Calculations on CsRbGdLuO4 (Pmma, no. 51) with r²SCAN+rVV10 yield a bulk modulus of 91 GPa.
With r2SCAN, we obtain for Sc2Ti2C3 (C2/m, no. 12) a bulk modulus of 146 GPa.